{"formula": "HfSnVSe6", "sg": "P3m1, #156", "xc": "LDA", "density of states within about 0.2 eV of the Fermi energy [states/eV per atom]": 0.355, "spin polarization near EF [%]": 63.84, "largest on-site spin moment [μ_B]": 1.213}
{"formula": "W2C", "sg": "P-31m, #162", "case": "+3% biaxial strain in the (0001) plane", "xc": "r²SCAN", "density of states within about 0.2 eV of the Fermi energy [states/eV per atom]": 0.597, "E_strain [meV per atom]": 32.34, "mean in-plane normal stress in the tension-positive convention [GPa]": 13.45}
{"formula": "VAsBr", "sg": "P3m1, #156", "case": "+2% uniaxial strain along [1-100], other dimensions held", "xc": "optB88-vdW", "density of states within about 0.2 eV of the Fermi energy [states/eV per atom]": 0.702, "avg. Fermi velocity vF [10⁵ m/s]": 1.781, "spin polarization near EF [%]": 45.48, "largest on-site spin moment [μ_B]": 0.862}
{"formula": "CaGe2", "sg": "P63mc, #186", "xc": "r²SCAN", "density of states within about 0.2 eV of the Fermi energy [states/eV per atom]": 0.086}
{"formula": "Ge4O5", "sg": "I4/m, #87", "xc": "r2SCAN+rVV10", "density of states within about 0.2 eV of the Fermi energy [states/eV per atom]": 0.206}
{"formula": "NiIrRu2", "sg": "P2/m, #10", "case": "at 5 GPa", "xc": "LDA", "density of states within about 0.2 eV of the Fermi energy [states/eV per atom]": 1.164, "avg. Fermi velocity vF [10⁵ m/s]": 4.043}
{"formula": "potarite (PdHg)", "sg": "P4/mmm", "xc": "PBEsol+SOC", "density of states within about 0.2 eV of the Fermi energy [states/eV per atom]": 0.261, "avg. Fermi velocity vF [10⁵ m/s]": 9.983}
{"formula": "SiPdGe", "sg": "P4/nmm, #129", "xc": "PBE", "density of states within about 0.2 eV of the Fermi energy [states/eV per atom]": 0.604}
{"formula": "NbMoS2Se2", "sg": "P-6m2, #187", "xc": "PBE+D3(BJ)", "density of states within about 0.2 eV of the Fermi energy [states/eV per atom]": 0.469}
{"formula": "ZrHf2CN", "sg": "R3m, #160", "case": "-0.5% biaxial strain in the (0001) plane", "xc": "PBEsol", "density of states within about 0.2 eV of the Fermi energy [states/eV per atom]": 0.713, "E_strain [meV per atom]": 0.797, "mean in-plane normal stress in the tension-positive convention [GPa]": -1.836}
{"formula": "Sn2CuAg", "sg": "P3m1, #156", "case": "on the lattice of AgCuAl2", "xc": "PBE", "density of states within about 0.2 eV of the Fermi energy [states/eV per atom]": 0.364, "avg. Fermi velocity vF [10⁵ m/s]": 9.520}
{"formula": "AlScSiO", "sg": "R-3m, #166", "xc": "LDA", "density of states within about 0.2 eV of the Fermi energy [states/eV per atom]": 0.130}
{"formula": "MoGeSi", "sg": "I4mm", "case": "+3% uniaxial strain along [110]", "xc": "PBE", "remark": "doubtful", "density of states within about 0.2 eV of the Fermi energy [states/eV per atom]": 0.126}
{"formula": "NiPtSTe", "sg": "R3m, #160", "xc": "LDA (VWN)", "density of states within about 0.2 eV of the Fermi energy [states/eV per atom]": 0.681, "avg. Fermi velocity vF [10⁵ m/s]": 4.604}
{"formula": "TiMoS2Se2", "sg": "P3m1", "xc": "LAK", "remark": "doubtful", "density of states within about 0.2 eV of the Fermi energy [states/eV per atom]": 0.130}
{"formula": "TaHfSr2O6", "sg": "C2/m, #12", "xc": "vdW-DF-C09", "density of states within about 0.2 eV of the Fermi energy [states/eV per atom]": 0.207}